Computed values

Compound & Symmetry & Case & Functional & Remark & Lowest optical phonon at the zone centre (negative if imaginary) [cm⁻¹] \\
\hline
Au2CuIn & I4/mmm & - & hybrid DFT (HSE06) & - & 65.99 \\
pyrite-type magnesium peroxide & - & uniaxial [001] strain of -1.5% & MACE-MPA-0 (machine-learned potential) & - & 175.8 \\
In$_{4}$NAs$_{3}$ & Amm2, #38 & under biaxial strain of -0.75% in the (001) plane & hybrid DFT (HSE06) & - & 38.88 \\
SBr & Aea2 & - & r²SCAN+D3(BJ) & doubtful: it relaxed to a cell whose proportions differ from the given one's by over 8% & 27.88 \\